DFT results

Compound & Space group & Case & Functional & Remark & Result \\
\hline
OH-terminated amorphous SiO2 (4.1 OH nm⁻²) & - & MoO2Cl2 adsorbed on a full inhibitor layer of HCOOH (bound by HCOOH + OH* → CHO2* + H2O; 4.1 per nm²), 1.45 nm² cell & rev-vdW-DF2//r2SCAN+rVV10 & not checked against measurements; one patch of a glass that a learned potential made; the slab has a lower form & molecular ΔE_ads (negative for binding) -0.74 eV \\
amorphous mixed oxide of indium, gallium and zinc in the atomic proportions 3:1:2 & - & O atom (bonded to 1 Ga and 2 Zn; 2.62 Å from the defect) at interstitial H (charge -1; as H on metal; nearest metals Zn at 1.7 Å, In at 2.0 Å, Ga at 2.9 Å, Zn at 2.9 Å and Zn at 3.2 Å) & LAK on r2SCAN geometries & such values missed their lab check; a learned potential made the glass; usually not the lowest form at this charge & ¹⁷O QCC (C_Q) 4.75 MHz \\
tetragonal CaIr2Ge2 & #139 & r2SCAN structure & PBEsol + Boltzmann transport with a constant mean free path & the same calculation in r2SCAN missed its lab check & normal Hall coefficient at 295 K (low field along a, negative for n-type conduction) 2.22 ×10⁻¹⁰ m³/C; low-field ordinary Hall coefficient RH at 295 K for B ∥ c -3.05 ×10⁻¹⁰ m³/C; ordinary RH at 295 K (low-field limit, directional average, negative if electron-like) 0.461 ×10⁻¹⁰ m³/C \\
OH-terminated amorphous TiO2 (4.1 OH nm⁻²) & - & full inhibitor layer of trimethoxy(propyl)silane (bound by Si(nPr)(OMe)3 + H* → SiC5H13O2* + CH4O), 1.46 nm² cell, 2.0 molecules per nm² & r2SCAN+rVV10 & this method missed its lab check on layers' densities and losses; one patch of a glass that a learned potential made; sensitive to the site & mean ΔE_rxn per molecule -0.93 eV; ΔE for re-adding the most weakly bound molecule to the layer -0.71 eV \\
3.12 cat.% Gd + 3.12 cat.% Ga co-doped tetragonal ZrO2 (P42/nmc) with compensating O vacancies on 1.56% of O sites & - & stress-free, one quasi-random Zr30GdGaO63 cell & r2SCAN+rVV10 & not checked against measurements & Hill-averaged bulk modulus 191 GPa; Hill average of the shear modulus, μH 73 GPa \\
amorphous Si3N4 with 4.3 NH2 and 4.3 NH per 100 Å² of surface & - & MoO2Cl2 adsorbed on a full inhibitor layer of dichlorodimethylsilane (bound by SiMe2Cl2 + H* → SiC2H6Cl* + HCl; 2.6 per nm²), 1.16 nm² cell & r2SCAN+rVV10 & not checked against measurements; one patch of a glass that a learned potential made; the slab has a lower form & molecular ΔE_ads (negative for binding) -0.82 eV \\
HCl at the OH-terminated 4H-SiC(0001) surface, one OH per topmost Si & - & coverage 1.02 per nm², intact & r2SCAN+rVV10 & an idealized termination & sum of the net atomic Bader charges over the adsorbate -0.03 e; change in vacuum level on adsorption 0.52 eV \\
a-InGaO (In:Ga = 3:1) & - & In atom (bonded to 5 O and 1 H; to 6 O without the defect; 2.05 Å from the defect) at an O vacancy holding one H (charge -1; as H on metal; the missing O was bonded to 3 In and 1 Ga; nearest metals In at 2.1 Å, Ga at 2.2 Å, In at 2.5 Å, In at 2.7 Å and In at 3.7 Å) & LAK on r2SCAN geometries & such values missed their lab check, which had only other elements; a learned potential made the glass; it may ionize in a larger cell; metals trap two of the electrons, and in HSE06 such forms are almost never as stable as charge +1 & ¹¹⁵In C_Q 213 MHz \\
one Sb atom on free-standing monolayer 1H-MoTe2 with one Te vacancy in the upper face & - & at the transition state for passing through & r2SCAN+rVV10 & - & z (mid-plane of the sheet = 0) -1.90 Å; Bader charge on the Sb atom 0.19 e; Hirshfeld spin moment of Sb 0.10 Bohr magnetons; total magnetic moment 1 Bohr magnetons; shortest antimony–molybdenum distance 2.65 Å; shortest antimony–tellurium distance 2.69 Å \\
4-layer stack of BN in Ab Bc Cb Ba stacking & - & sites lettered from the bottom, anions in capitals & rev-vdW-DF2 & not checked against measurements & lattice constant a (taken from the isolated layer and kept fixed) 2.509 Å; interlayer binding energy per interface 21.08 meV Å⁻²; electrostatic potential step Δφ across the slab (vacuum above minus below) 276.2 mV; out-of-plane 2D polarisation (positive upwards) 2.446 pC/m \\
rock-salt MgO with 2 Be for Mg in 16 formula units & - & one quasi-random cell, (001) film at -1% biaxial strain, space group P1 & r2SCAN+rVV10 & not checked against measurements & CN_eff(Mg) 5.9; max. Mg displacement from ideal site 0.11 Å; max. O displacement from ideal site 0.19 Å \\
oxygen interstitial (O_i) in a-In-Ga-Zn-O with In:Ga:Zn = 5:1:3 & - & at a site where it rests at charge 0 as a peroxide ion, with O bonded to Zn at 1.97 Å, In at 2.35 Å, and O bonded to In at 2.11 Å, In at 2.16 Å & HISS & a learned potential made the glass; not checked against measurements, and a related check on crystals missed; a single hole may be bound too weakly; one site in one model & trap depth Ec − Et (0/-) 0.66 eV; trap depth Ec − Et (-/2-) 1.12 eV; trap level Et − Ev (0/-) 2.28 eV; trap level Et − Ev (-/2-) 1.82 eV \\
H-transfer step from adsorbed CH3CCH to the Rh(211) surface, CH3CCH* → CH2CCH* + H* & - & - & optB88-vdW//rev-vdW-DF2 & not checked against measurements & reaction energy for separately adsorbed reactants and products 0.05 eV \\
first transition state in the aqueous cleavage of the Si-Si bond of Si(OH)F2-SiH3 (a cluster model of silicon) by OH⁻ & - & 3 further explicit waters, etchant at 1 mol/L, associative path; at this point: Si-O forms and 2 H transfers & ωB97M-V/SMD//B3LYP-D4 & - & Wiberg bond order (WBO) of the silicon–silicon bond to the leaving group 0.90; IAO net charge q(Si) of the central atom 1.60 e; partial charge on the leaving silicon from intrinsic atomic orbital analysis 0.30 e; Wiberg bond index of the forming Si–O bond 0.25 \\
polar orthorhombic (Pca21) ZrO2 with Gd on 6.25% of the cation sites, Si on 3.12% of the cation sites and compensating vacancies on 1.56% of the O sites & - & stress-free, one quasi-random Zr29Gd2SiO63 cell & r2SCAN+rVV10 & - & CN_eff(Gd) 6.7; mean bond distance of Gd to its bonded neighbours 2.296 Å; CN_eff(Zr) 6.5; mean bond distance of Zr to its bonded neighbours 2.139 Å; CN_eff(Si) 4.0; mean bond distance of Si to its bonded neighbours 1.679 Å \\
otherwise clean Si(001)-2×1, with its top layer of Ge & - & reaction PH2* → PH* + H* (decomposition of an adsorbed fragment; the group's H moves to a surface Ge atom that is two bonds from its site, and its P atom bonds to a surface Ge atom that is two bonds from its site) at the two atoms of one dimer (Ge-PH2 and Ge-H), 2.36 nm² cell & HSE06-D3(BJ)//r2SCAN+rVV10 & r2SCAN+rVV10 missed its lab check on barriers; a spin crossing wasn't calculated; a state with two lone dangling bonds may have a lower, spin-polarized form & energy barrier 1.31 eV; reverse barrier 0.83 eV \\
W(110) (clean surface) & - & reaction HfCp(NMe2)3 → C11H22HfN3* + H* (by C-H scission; HfCp(NMe2)3 = (cyclopentadienyl)tris(dimethylamido)hafnium) at a full inhibitor layer of 2,2,6,6-tetramethyl-3,5-heptanedione (enol) (bound by Hthd → C11H19O2* + ½ H2; 1.3 per nm²), less one molecule per cell,, 1.48 nm² cell, gas at 10 Pa & transition-state theory on optB88-vdW//r2SCAN+rVV10 & not checked against measurements; with estimated vibrations & base-10 logarithm of the per-site net rate in s⁻¹ at 150 °C, assuming no competing reactions 4.1; base-10 logarithm of the per-site net rate in s⁻¹ at 250 °C, assuming no competing reactions 4.1; base-10 logarithm of the per-site net rate in s⁻¹ at 350 °C, assuming no competing reactions 4.0 \\
the gas-phase ion-pair formation e⁻ + Nb(NtBu)F → Nb(NtBu)⁺ + F⁻ + e⁻ & - & - & B2GP-PLYP-D3(BJ)//ωB97X-D3(BJ) & not checked against measurements & 0 K thermochemical threshold energy 9.07 eV \\
amorphous mixed oxide of indium, gallium and zinc in the atomic proportions 1:1:2 & - & Ga atom (bonded to 4 O; 3.43 Å from the defect) at interstitial H (charge -1; as H on metal; nearest metals Zn at 1.7 Å, Ga at 1.7 Å, Zn at 2.9 Å, Zn at 3.0 Å and In at 3.3 Å) & r²SCAN & not checked against measurements; a learned potential made the glass; usually not the lowest form at this charge; includes a lasting rearrangement of the glass; without the cell's charged background, about 0.2 eV higher per unit of positive charge; with the core hole its sign may differ & initial-state Ga 1s core-level binding energy shift relative to the Ga average in the defect-free film -0.20 eV; initial-state Ga 1s core-level shift (CLS) from the same atom's binding energy in the pristine structure -0.14 eV \\
H occupying an interstitial site at the coincidence boundary between Al3Sc(111) and Ti-terminated TiN(111) & - & one solute atom per 0.87 nm², matched at 1:4 surface cells, rotated by 0°, TiN strained by -3.4% and -3.4% & r²SCAN & this method missed its lab check; an idealized interface, with no sites tried inside the TiN; the conductor would break within itself first & effect of solute on work of separation, per solute atom, Rice-Wang (positive = cohesion-enhancing, negative = embrittling), TiN-side fracture surface carrying the solute -0.61 eV; ΔW_sep (solute on the TiN fracture surface) -0.11 J/m2 \\
amorphous InGaZnO4 generated with a cooling rate of 270 K/ps & - & O atom (bonded to 3 Zn; to 1 In and 3 Zn without the defect; 2.92 Å from the defect) at an O vacancy holding one H (charge -1; as H on metal; the missing O was bonded to 1 In and 3 Zn; nearest metals In at 1.6 Å, In at 1.8 Å, Zn at 2.0 Å, Zn at 3.6 Å and In at 3.9 Å) & r²SCAN & such values missed their lab check; a learned potential made the glass; metals trap two of the electrons, and in HSE06 such forms are almost never as stable as charge +1; includes a lasting rearrangement of the glass & ¹⁷O QCC (C_Q) 4.71 MHz; asymmetry parameter η of the electric field gradient tensor 0.65 \\
intact Si–Si bond close to the Si4O5N2/Si(001) interface & - & 0.1 Å into the amorphous Si4O5N2 from interface 2, total charge 0, reaction: among the atoms of Si-Si + H2O, a step that breaks Si-Si and O-H and forms Si-H, Si-O and Si-H & r²SCAN & one path at one site in one model; not checked against measurements & initial-state energy, EIS, with the lone neutral site and H2O in the gas phase as the energy zero 0.11 eV; FS energy referenced to the separated reactants, neutral site and gas-phase H2O 1.49 eV \\
HOCH2CH2O⁻ formation by electron attachment to gas-phase HOCH2CH2OH with loss of a neutral hydrogen atom & - & parent molecule: ethylene glycol & PBE0-D3(BJ)//ωB97X-D3(BJ) & not checked against measurements & 0 K thermochemical threshold energy 2.13 eV \\
the gas-phase reaction [WBr5]2 → 2 WBr5 & - & - & ωB97M(2)//PBE0-D3(BJ) & not checked against measurements; a ground state's spin is unsure; spin-orbit coupling is treated only roughly & heat of dissociation at 298 K 77.8 kJ mol⁻¹ \\